Relaxed structures from a DFT study of these cases:
- C on O's site with added H near the interface of amorphous HfO2 on amorphous InGaZn4O7
- C on O's site near the interface of amorphous HfO2 on amorphous InGaZn4O7

They can include metastable forms and reference structures, such as a clean host or a free molecule. Learned potentials proposed many of the starting structures, and made any amorphous part.

A periodic cell (CGa11Hf40In11O156Zn44), relaxed in HSE06:
263
Lattice="11 0 0 0 11 0 0 0 26.5684" pbc="T T T"
O 4.405 8.578 0.166
O 10.952 7.078 0.527
O 2.957 6.46 0.671
In 1.476 2.476 0.831
O 9.74 9.466 0.835
O 6.787 8.924 0.922
Zn 0.203 10.741 1.039
Zn 7.353 7.057 1.094
O 6.179 5.501 1.304
Zn 5.91 1.747 1.415
O 1.301 4.438 1.466
Zn 2.879 8.335 1.483
In 8.005 10.469 1.543
O 5.163 10.938 1.49
O 1.877 9.925 1.559
O 10.885 1.549 2.002
Zn 4.449 6.014 1.989
Zn 3.339 0.04 2.191
O 7.855 1.402 2.214
Zn 10.188 7.887 2.165
O 2.643 1.844 2.458
Zn 5.543 9.128 2.505
O 5.423 3.172 2.592
Ga 9.32 2.334 2.74
O 8.902 4.094 2.685
Zn 6.923 4.332 2.7
O 8.449 7.213 2.77
O 4.252 7.779 2.921
Zn 1.512 5.161 3.199
O 3.491 5.383 3.612
O 7.056 9.948 3.571
Zn 1.001 1.813 3.701
In 3.756 3.174 3.733
O 0.135 6.496 3.66
O 10.248 9.162 3.925
O 3.994 10.57 4.043
In 9.049 5.68 4.121
O 1.738 3.498 4.411
Zn 8.208 8.637 4.387
Zn 5.789 0.164 4.472
O 9.956 1.866 4.484
O 7.095 4.867 4.621
O 2.194 8.356 4.609
Ga 3.606 7.008 4.656
Zn 10.111 10.934 4.735
Ga 0.408 7.951 4.773
O 1.277 0.298 5.1
O 5.036 2.046 5.064
Ga 2.741 10.028 5.202
Zn 6.374 3.353 5.5
O 8.282 7.193 5.662
O 5.04 7.384 5.778
Zn 1.032 4.672 5.855
O 10.03 4.955 5.863
Zn 9.564 3.044 6.09
Zn 6.529 6.135 6.091
O 8.878 10.46 6.147
O 2.376 6.072 6.153
O 5.99 10.809 6.468
Ga 1.196 1.359 6.639
O 0.081 7.96 6.585
Zn 4.689 1.331 6.823
O 7.77 2.42 6.771
O 0.466 3.002 6.899
O 5.367 4.492 6.884
Zn 5.287 8.945 6.918
O 3.266 9.522 6.937
Ga 7.657 0.511 7.015
In 9.448 6.588 7.331
O 2.854 1.152 7.409
Zn 3.702 5.307 7.406
Zn 10.158 9.599 7.368
Zn 1.918 7.673 7.555
O 0.111 0.325 7.714
O 7.598 5.609 7.985
In 6.598 3.706 8.436
Ga 2.631 10.519 8.516
O 5.242 2.064 8.556
Zn 0.674 3.974 8.66
O 10.758 5.683 8.707
O 3.398 6.858 8.671
O 6.138 8.359 8.699
O 9.311 8.458 8.742
O 7.626 0.269 8.829
O 2.629 4.169 8.88
O 1.449 9.133 8.901
Zn 3.295 2.379 9.247
Ga 0.232 1.032 9.422
Zn 4.311 8.345 9.578
Zn 5.713 0.571 9.699
In 6.787 6.502 9.702
O 4.148 10.3 9.681
O 2.015 0.829 9.835
O 10.743 2.721 9.788
In 7.664 9.409 9.932
O 5.379 4.965 10.069
In 10.845 9.057 10.257
O 10.084 0.047 10.396
O 7.415 3.178 10.39
In 3.324 5.578 10.374
Zn 8.262 1.395 10.507
Ga 10.356 5.998 10.46
O 8.532 6.11 10.832
O 4.026 2.111 11.073
O 0.515 7.277 11.065
O 6.865 0.057 11.233
Zn 5.596 3.308 11.284
O 3.704 7.537 11.327
O 6.575 7.859 11.314
O 9.06 9.048 11.488
In 3.332 0.078 11.615
Zn 10.869 2.746 11.732
Zn 8.522 4.328 11.69
O 10.59 4.67 11.732
Zn 2.003 8.137 12.119
O 1.558 10.042 12.115
O 2.692 4.818 12.177
O 9.18 1.8 12.314
Zn 9.453 10.806 12.325
Zn 8.243 7.642 12.541
Ga 5.138 7.99 12.481
Zn 2.859 2.865 12.582
O 4.695 9.766 12.74
O 1.058 2.098 13.07
O 5.358 3.513 13.181
Zn 0.364 5.725 13.195
Zn 6.43 10.727 13.152
O 3.7 1.048 13.532
O 8.222 4.217 13.606
O 5.279 6.563 13.674
O 9.559 6.753 13.691
Zn 0.997 0.007 13.808
Zn 3.573 5.315 13.827
O 1.453 7.315 13.778
Ga 8.448 2.363 13.989
Zn 6.403 4.898 13.983
O 7.139 8.786 13.957
O 9.996 10.066 14.018
Zn 10.682 8.252 14.269
C 7.027 1.138 14.563
Hf 4.814 2.255 14.744
O 2.927 3.381 14.659
Zn 3.924 10.408 14.728
O 10.919 4.667 14.806
Hf 0.857 2.865 15.039
O 2.054 9.861 15.112
O 4.317 8.511 15.191
O 9.746 2.262 15.35
Hf 9.139 5.572 15.412
Hf 8.326 9.948 15.371
Hf 6.132 7.713 15.532
O 0.88 0.961 15.61
O 3.041 5.931 15.605
O 7.027 5.869 15.566
Hf 2.417 7.863 15.606
O 8.631 7.851 15.933
O 7.43 0.843 15.993
O 5.122 3.853 16.036
O 4.668 0.746 16.133
O 0.451 8.144 16.145
O 8.217 3.999 16.411
O 6.609 9.459 16.525
O 9.76 10.026 16.728
O 1.65 3.347 16.894
Hf 0.98 10.439 16.913
Hf 3.302 4.506 16.981
Hf 8.837 2.19 17.218
O 5.305 6.768 17.228
O 9.858 5.963 17.31
Hf 6.541 4.757 17.439
Hf 5.911 0.091 17.541
Hf 9.968 7.973 17.483
O 2.624 8.669 17.497
O 1.979 0.668 18.08
O 10.346 0.954 18.14
O 10.183 3.416 18.267
O 2.84 6.002 18.324
O 7.26 2.99 18.353
O 7.709 0.497 18.542
O 4.787 4.203 18.462
Hf 4.058 7.69 18.509
Hf 0.932 2.261 18.56
O 0.124 9.398 18.663
O 4.885 9.763 18.714
O 7.619 5.879 18.824
O 8.573 8.661 18.838
O 5.163 1.44 19.136
Hf 9.461 5.057 19.26
O 2.285 3.67 19.358
O 0.382 6.884 19.438
Hf 9.396 10.551 19.404
O 5.595 7.372 19.897
Hf 4.175 3.174 20.083
Hf 1.826 5.553 20.133
Hf 7.199 1.988 20.204
Hf 7.62 7.643 20.269
Hf 1.054 8.686 20.302
O 2.898 7.518 20.426
O 2.431 10.202 20.439
Hf 4.381 10.862 20.365
O 8.562 3.654 20.507
O 0.629 1.924 20.557
O 8.984 1.104 20.652
O 10.916 4.632 20.744
O 9.009 6.413 20.933
O 10.908 10.293 21.003
O 3.38 1.518 21.104
O 5.894 3.328 21.106
O 6.23 0.389 21.213
O 3.607 4.956 21.182
O 8.396 9.482 21.201
Hf 9.989 2.648 21.571
Hf 4.735 7.366 21.723
Hf 1.615 0.589 21.78
O 4.703 9.438 21.823
O 10.98 7.969 22.057
O 6.718 7.995 22.168
O 1.438 5.953 22.285
Hf 10.233 5.845 22.459
O 7.888 2.427 22.669
O 5.795 5.848 22.656
Hf 6.552 10.063 22.688
Hf 9.857 9.795 22.755
O 10.868 1.097 22.908
Hf 6.618 4.012 22.934
O 1.762 9.676 22.948
O 1.817 3.312 23.007
O 10.332 3.877 23.181
Hf 3.049 4.717 23.158
O 3.536 7.201 23.348
O 8.306 5.441 23.417
Hf 1.51 7.698 23.483
O 8.285 10.82 23.518
O 4.683 3.469 23.623
O 2.354 0.991 23.732
O 8.846 8.211 23.76
O 5.756 0.552 24.126
Hf 7.122 7.042 24.083
Hf 0.601 2.426 24.441
O 10.962 6.659 24.467
O 6.009 8.83 24.484
Hf 7.796 1.45 24.632
O 10.859 9.551 24.623
Hf 4.087 1.861 24.813
O 7.226 3.533 24.935
Zn 9.19 4.065 24.885
O 2.483 5.641 24.896
Hf 1.877 10.409 24.939
O 9.583 2.033 25.072
O 5.598 6.087 25.252
O 2.191 8.399 25.273
Hf 3.915 7.139 25.489
O 2.443 2.829 25.603
Hf 9.863 8.063 25.615
O 0.036 4.038 25.73
O 3.704 10.979 25.679
O 8.198 6.975 25.892
O 0.848 0.813 26.018
Hf 5.567 10.12 26.056
Zn 5.933 4.362 26.228
O 7.295 0.297 26.26
O 5.171 2.538 26.326
Hf 1.104 5.599 26.409

A periodic cell (CGa11Hf40In11O156Zn44, charge -1, net moment 1 μB), relaxed in HSE06:
263
Lattice="11 0 0 0 11 0 0 0 26.5684" pbc="T T T"
O 4.391 8.591 0.131
O 10.942 7.096 0.551
O 2.941 6.464 0.659
In 1.471 2.497 0.839
O 6.771 8.939 0.916
O 9.713 9.479 0.879
Zn 0.158 10.769 1.048
Zn 7.346 7.075 1.107
O 6.166 5.522 1.318
Zn 5.908 1.759 1.412
Zn 2.864 8.353 1.447
O 1.28 4.456 1.454
O 1.865 9.95 1.482
O 5.16 10.949 1.505
In 7.98 10.479 1.574
O 10.869 1.568 2.015
Zn 4.426 6.024 1.974
Zn 3.322 0.053 2.158
Zn 10.164 7.903 2.184
O 7.83 1.406 2.277
O 2.631 1.857 2.459
Zn 5.533 9.128 2.503
O 5.41 3.191 2.582
O 8.89 4.099 2.697
Zn 6.91 4.346 2.711
Ga 9.306 2.34 2.766
O 8.429 7.223 2.784
O 4.224 7.794 2.885
Zn 1.485 5.163 3.192
O 3.466 5.398 3.6
O 7.04 9.941 3.575
Zn 0.992 1.834 3.708
In 3.748 3.194 3.728
O 0.12 6.489 3.662
O 10.26 9.157 3.92
O 3.975 10.583 4.015
In 9.035 5.691 4.128
Zn 5.772 0.198 4.422
O 1.734 3.517 4.413
O 9.966 1.865 4.5
Zn 8.216 8.679 4.451
O 7.082 4.872 4.628
Ga 3.601 7.018 4.624
O 2.185 8.351 4.579
Zn 10.147 10.93 4.736
Ga 0.404 7.938 4.774
O 5.022 2.074 5.047
O 1.273 0.298 5.088
Ga 2.733 10.024 5.176
Zn 6.381 3.356 5.521
O 8.278 7.184 5.671
O 5.042 7.376 5.71
Zn 1.045 4.684 5.877
O 10.039 4.953 5.857
Zn 9.572 3.051 6.103
Zn 6.52 6.141 6.096
O 8.884 10.392 6.101
O 2.387 6.086 6.201
O 5.993 10.836 6.405
Ga 1.196 1.351 6.64
O 0.088 7.932 6.577
O 7.777 2.407 6.725
Zn 4.683 1.325 6.789
Zn 5.305 8.947 6.838
Ga 7.68 0.498 6.941
O 0.486 3.003 6.901
O 5.358 4.498 6.904
O 3.272 9.491 6.892
In 9.455 6.574 7.324
O 2.858 1.113 7.385
Zn 10.191 9.572 7.371
Zn 3.712 5.332 7.46
Zn 1.996 7.685 7.554
O 0.08 0.328 7.684
O 7.621 5.541 7.993
O 6.266 8.336 8.43
O 5.226 2.036 8.537
In 6.549 3.694 8.478
Ga 2.668 10.469 8.49
O 7.689 0.273 8.745
Zn 0.662 3.933 8.688
O 10.691 5.611 8.718
O 9.367 8.406 8.74
O 3.479 6.895 8.755
O 1.428 9.13 8.837
O 2.62 4.17 8.899
Zn 3.311 2.376 9.243
Ga 0.243 0.958 9.418
Zn 5.755 0.505 9.589
In 6.757 6.504 9.625
O 4.18 10.251 9.632
Zn 4.566 8.314 9.68
O 2.045 0.808 9.807
O 10.723 2.641 9.768
In 7.705 9.368 9.835
O 5.364 4.944 10.065
In 10.897 8.989 10.287
O 7.355 3.163 10.439
In 3.313 5.565 10.418
O 10.107 10.929 10.362
Zn 8.222 1.379 10.488
Ga 10.289 5.976 10.453
O 8.455 6.145 10.873
O 6.253 8.056 10.934
O 0.53 7.184 11.037
O 4.021 2.146 11.09
O 6.906 10.987 11.081
Zn 5.557 3.352 11.424
O 3.745 7.366 11.536
O 8.994 8.92 11.505
In 3.347 0.04 11.556
Zn 10.778 2.684 11.715
Zn 8.465 4.308 11.653
O 10.491 4.619 11.691
O 1.569 9.931 11.957
O 2.432 4.757 12.139
Zn 2.042 8.071 12.096
O 9.152 1.686 12.273
Zn 9.458 10.703 12.251
Zn 2.71 2.725 12.471
Zn 8.229 7.462 12.544
Ga 5.184 8.021 12.565
O 4.753 9.816 12.626
O 0.959 1.937 12.999
Zn 0.668 5.481 13.036
Zn 6.415 10.881 12.998
O 5.099 3.989 13.226
O 6.456 6.935 13.379
O 3.558 0.945 13.502
O 8.288 4.202 13.579
O 1.456 7.191 13.706
Zn 1.107 10.93 13.716
Zn 3.471 4.971 13.842
C 6.614 1.591 13.949
Ga 8.372 2.327 13.927
O 9.474 6.797 13.923
O 10.182 10.033 13.91
Zn 6.514 5.006 13.964
O 7.171 9.384 14.234
Zn 10.786 8.16 14.273
O 2.811 3.204 14.451
O 0.006 4.495 14.646
O 4.479 8.133 14.646
Zn 4.067 10.262 14.571
Hf 4.689 2.2 14.768
O 2.194 9.707 14.914
Hf 0.907 2.693 15.016
O 9.685 2.014 15.247
Hf 9.278 5.322 15.318
Hf 2.555 7.71 15.417
Hf 8.687 10.162 15.367
O 3.035 5.757 15.547
Hf 6.457 7.792 15.476
O 1.044 0.825 15.597
O 7.217 5.891 15.6
O 4.737 0.64 16.061
O 4.993 3.768 16.105
O 0.622 7.912 16.129
O 8.432 8.312 16.181
O 8.185 3.871 16.316
O 7.651 0.502 16.454
O 10.241 9.975 16.604
O 1.731 3.295 16.831
Hf 1.307 10.27 16.863
O 5.362 6.565 17.025
O 5.863 9.102 16.951
Hf 8.797 2.135 17.182
Hf 3.315 4.584 17.193
O 9.8 6.029 17.174
O 2.886 8.735 17.203
Hf 6.562 4.722 17.374
Hf 10.105 8.021 17.473
Hf 5.895 0.043 17.636
O 1.938 0.677 18.101
O 10.238 3.502 18.113
Hf 4.471 7.917 18.178
O 10.159 1.022 18.285
O 7.24 2.817 18.307
O 2.98 6.212 18.392
Hf 0.901 2.277 18.529
O 4.867 4.251 18.542
O 0.312 9.39 18.647
O 7.637 5.804 18.777
O 8.759 8.636 18.937
O 4.758 9.877 18.934
O 7.498 0.223 18.973
O 5.105 1.468 19.212
O 2.319 3.778 19.216
Hf 9.515 5.085 19.196
O 0.325 6.869 19.368
Hf 9.369 10.585 19.544
O 5.613 7.424 19.842
Hf 4.187 3.204 20.108
Hf 1.843 5.658 20.11
Hf 7.189 1.951 20.258
Hf 7.649 7.66 20.291
O 8.614 3.61 20.389
Hf 1.052 8.736 20.373
O 0.615 1.977 20.539
Hf 4.353 10.941 20.536
O 2.394 10.274 20.564
O 10.918 4.66 20.734
O 2.728 7.544 20.696
O 8.961 1.096 20.816
O 8.975 6.382 20.937
O 5.901 3.361 21.12
O 10.867 10.311 21.053
O 3.324 1.624 21.176
O 3.567 4.96 21.21
O 8.344 9.49 21.294
O 6.159 0.481 21.408
Hf 9.977 2.703 21.572
Hf 4.686 7.357 21.68
Hf 1.572 0.679 21.833
O 4.709 9.418 21.886
O 10.948 7.954 22.073
O 6.704 7.957 22.162
O 1.394 5.898 22.332
Hf 10.22 5.861 22.459
O 5.752 5.852 22.646
O 7.878 2.505 22.695
Hf 6.593 10.015 22.703
Hf 9.875 9.829 22.843
O 10.833 1.124 22.945
O 1.746 3.232 22.977
Hf 6.553 4.033 22.966
O 1.623 9.697 23.006
O 10.303 3.908 23.194
Hf 2.961 4.655 23.157
O 8.279 5.459 23.438
O 3.568 7.237 23.373
Hf 1.54 7.683 23.45
O 4.629 3.456 23.631
O 8.279 10.852 23.564
O 2.353 0.964 23.778
O 8.833 8.237 23.787
Hf 7.106 7.049 24.094
O 5.731 0.572 24.225
Hf 0.541 2.44 24.481
O 10.968 6.701 24.484
O 6.056 8.864 24.497
Hf 7.76 1.478 24.65
O 10.776 9.645 24.739
Hf 4.061 1.853 24.844
Zn 9.139 4.106 24.886
O 2.465 5.644 24.876
O 7.178 3.55 24.969
Hf 1.834 10.405 24.994
O 9.543 2.072 25.113
O 5.593 6.097 25.258
O 2.149 8.387 25.268
Hf 3.901 7.135 25.478
O 2.4 2.871 25.589
Hf 9.849 8.073 25.64
O 10.991 4.082 25.728
O 3.667 10.992 25.738
O 8.189 6.975 25.908
O 0.819 0.857 26.045
Hf 5.559 10.153 26.057
O 7.28 0.354 26.312
Zn 5.902 4.375 26.26
O 5.107 2.572 26.366
Hf 1.081 5.626 26.394

A periodic cell (CGa11Hf40In11O156Zn44, charge -2), relaxed in HSE06:
263
Lattice="11 0 0 0 11 0 0 0 26.5684" pbc="T T T"
O 4.385 8.565 0.136
O 10.946 7.074 0.542
O 2.934 6.442 0.682
In 1.495 2.459 0.842
O 6.773 8.916 0.925
O 9.723 9.458 0.873
Zn 7.364 7.051 1.115
Zn 0.172 10.741 1.06
O 6.182 5.497 1.32
Zn 5.933 1.729 1.403
O 1.281 4.417 1.458
Zn 2.882 8.328 1.488
O 1.877 9.924 1.499
O 5.172 10.924 1.513
In 7.995 10.449 1.586
O 10.896 1.539 2.011
Zn 4.453 6.012 1.986
Zn 3.337 0.026 2.173
Zn 10.183 7.89 2.184
O 7.861 1.378 2.289
O 2.662 1.836 2.46
Zn 5.559 9.099 2.542
O 5.437 3.168 2.557
O 8.923 4.072 2.685
Zn 6.94 4.317 2.712
Ga 9.338 2.315 2.775
O 8.46 7.196 2.756
O 4.245 7.769 2.899
Zn 1.514 5.138 3.19
O 3.494 5.37 3.595
O 0.163 6.486 3.634
O 7.066 9.928 3.583
Zn 1.026 1.819 3.709
In 3.791 3.181 3.733
O 10.303 9.153 3.906
O 4.008 10.564 4.02
In 9.066 5.684 4.108
Zn 5.803 0.221 4.405
O 1.776 3.496 4.411
O 10.032 1.85 4.498
Zn 8.271 8.741 4.534
O 7.123 4.853 4.613
O 2.223 8.335 4.578
Ga 3.619 6.968 4.669
Ga 0.442 7.928 4.755
Zn 10.209 10.917 4.761
O 5.066 2.07 5.035
O 1.305 0.281 5.095
Ga 2.766 10.008 5.186
Zn 6.457 3.333 5.553
O 8.345 7.175 5.634
O 5.101 7.359 5.687
O 10.11 4.946 5.82
Zn 1.121 4.679 5.883
Zn 9.635 3.052 6.11
Zn 6.574 6.114 6.086
O 8.923 10.318 6.088
O 2.473 6.067 6.197
O 6.033 10.848 6.378
Ga 1.225 1.368 6.635
O 7.862 2.347 6.632
O 0.139 7.912 6.562
Zn 4.719 1.341 6.786
Zn 5.344 8.965 6.76
Ga 7.737 0.476 6.909
O 0.561 3.036 6.925
O 5.382 4.462 6.871
O 3.308 9.471 6.894
O 2.885 1.085 7.348
In 9.521 6.556 7.288
Zn 10.293 9.567 7.41
Zn 3.792 5.359 7.561
Zn 2.006 7.676 7.574
O 0.025 0.413 7.652
O 7.695 5.54 7.887
O 6.321 8.404 8.339
Ga 2.684 10.48 8.476
O 5.211 2.023 8.553
In 6.467 3.75 8.562
O 7.704 0.3 8.721
Zn 0.764 3.968 8.73
O 10.761 5.631 8.709
O 9.402 8.415 8.749
O 3.421 6.934 8.788
O 1.356 9.204 8.758
O 2.708 4.18 8.972
Zn 3.342 2.371 9.284
Ga 0.24 1.015 9.397
In 6.859 6.609 9.464
Zn 5.758 0.477 9.564
Zn 4.587 8.32 9.563
O 4.168 10.25 9.635
O 5.404 5.167 9.734
O 2.044 0.824 9.774
O 10.781 2.701 9.801
In 7.769 9.428 9.812
In 10.94 9.044 10.328
O 7.332 3.199 10.428
Ga 10.311 5.985 10.431
O 10.116 10.979 10.351
Zn 8.165 1.434 10.482
In 3.508 5.53 10.54
O 8.467 6.209 10.813
O 6.268 8.117 10.808
O 0.492 7.219 11.078
O 6.903 10.995 11.067
O 3.958 2.118 11.175
O 9.024 8.984 11.509
In 3.315 0.053 11.585
Zn 8.363 4.372 11.618
O 3.775 7.389 11.554
O 10.396 4.654 11.714
Zn 10.681 2.727 11.752
O 1.56 9.908 11.927
Zn 5.625 2.926 12.011
O 2.281 4.826 12.115
Zn 2.058 8.04 12.092
Zn 9.489 10.766 12.244
O 9.066 1.704 12.282
Zn 2.605 2.865 12.349
Ga 5.274 8.084 12.403
Zn 8.353 7.468 12.478
O 4.744 9.829 12.622
O 5.032 4.751 12.701
Zn 6.321 0.016 12.988
O 0.942 2.001 12.992
Zn 0.53 5.569 13.059
O 6.582 7.207 13.364
C 6.246 1.9 13.612
O 8.215 4.268 13.577
Zn 1.184 0.007 13.726
O 3.342 0.807 13.65
O 1.456 7.225 13.731
Ga 8.08 2.361 13.837
Zn 3.474 5.109 13.764
Zn 6.458 5.194 13.848
O 9.587 6.768 13.863
O 10.251 10.096 13.883
O 2.948 3.254 14.325
Zn 10.791 8.242 14.278
O 7.147 9.67 14.316
Zn 4.046 10.176 14.6
O 10.929 4.383 14.69
O 4.472 8.193 14.79
Hf 4.592 2.065 14.888
Hf 1.108 2.782 14.983
O 2.109 9.739 14.996
O 9.215 1.611 15.151
Hf 9.223 5.342 15.297
Hf 8.752 10.428 15.33
Hf 6.534 7.955 15.417
O 2.975 5.762 15.527
Hf 2.532 7.729 15.454
O 7.176 5.975 15.572
O 0.923 0.966 15.668
O 4.711 0.508 16.139
O 5.007 3.727 16.075
O 0.588 7.928 16.145
O 8.478 8.398 16.062
O 8.176 3.861 16.273
O 7.555 0.449 16.618
O 10.224 10.047 16.611
O 1.876 3.323 16.816
Hf 1.265 10.302 16.879
O 9.746 6.062 17.15
O 5.215 6.372 17.093
O 5.895 8.982 17.062
Hf 8.733 2.122 17.171
Hf 3.397 4.676 17.207
O 2.854 8.716 17.262
Hf 6.54 4.704 17.35
Hf 10.025 8.068 17.407
Hf 5.872 10.96 17.723
O 10.251 3.526 18.042
O 1.922 0.693 18.114
Hf 4.446 7.85 18.197
O 10.096 1.051 18.31
O 7.223 2.784 18.312
Hf 0.894 2.304 18.502
O 2.957 6.215 18.473
O 4.883 4.177 18.556
O 0.265 9.381 18.639
O 7.627 5.773 18.76
O 8.718 8.622 18.925
O 4.73 9.795 19.012
O 7.445 0.161 19.091
O 5.083 1.413 19.245
Hf 9.509 5.081 19.178
O 2.297 3.759 19.257
O 0.321 6.837 19.415
Hf 9.35 10.575 19.557
O 5.595 7.363 19.865
Hf 4.164 3.166 20.12
Hf 1.816 5.622 20.164
Hf 7.178 1.919 20.291
Hf 7.63 7.64 20.294
O 8.62 3.577 20.358
Hf 1.023 8.7 20.358
O 0.601 1.954 20.513
O 2.371 10.248 20.564
Hf 4.334 10.9 20.581
O 10.896 4.631 20.736
O 2.684 7.522 20.788
O 8.956 1.07 20.851
O 8.953 6.357 20.933
O 5.883 3.334 21.132
O 10.851 10.281 21.052
O 3.307 1.594 21.197
O 3.564 4.931 21.239
O 8.337 9.456 21.308
O 6.133 0.464 21.463
Hf 9.978 2.689 21.562
Hf 4.675 7.321 21.7
Hf 1.551 0.656 21.824
O 4.691 9.382 21.933
O 10.934 7.926 22.068
O 6.692 7.929 22.171
O 1.371 5.846 22.358
Hf 10.197 5.843 22.471
O 7.863 2.487 22.691
O 5.753 5.825 22.666
Hf 6.591 9.982 22.723
Hf 9.869 9.802 22.846
O 10.825 1.105 22.943
O 1.73 3.196 22.975
Hf 6.535 4.004 22.976
O 1.598 9.676 23.005
O 10.289 3.885 23.193
Hf 2.949 4.616 23.18
O 8.274 5.435 23.445
O 3.563 7.172 23.395
Hf 1.545 7.659 23.424
O 4.619 3.421 23.639
O 8.275 10.827 23.576
O 2.352 0.928 23.774
O 8.829 8.208 23.786
Hf 7.097 7.022 24.107
O 5.729 0.542 24.248
Hf 0.531 2.411 24.485
O 10.968 6.686 24.472
O 6.068 8.841 24.514
Hf 7.753 1.451 24.659
O 10.764 9.629 24.744
Hf 4.057 1.812 24.849
Zn 9.133 4.081 24.888
O 2.466 5.592 24.908
O 7.172 3.524 24.976
Hf 1.827 10.376 24.99
O 9.536 2.046 25.116
O 2.148 8.357 25.249
O 5.585 6.073 25.272
Hf 3.885 7.1 25.5
O 2.394 2.839 25.583
Hf 9.852 8.048 25.638
O 10.982 4.061 25.723
O 3.659 10.959 25.747
O 8.191 6.948 25.907
O 0.819 0.828 26.044
Hf 5.558 10.123 26.079
O 7.28 0.34 26.329
Zn 5.897 4.347 26.276
O 5.1 2.544 26.365
Hf 1.077 5.591 26.409
